Computed values

Pb3(BO3)2 in C2/m was studied in optB86b-vdW, where its density equals 7.39 g/cm³ and its ΔE vs. competing phases equals 16 meV atom⁻¹.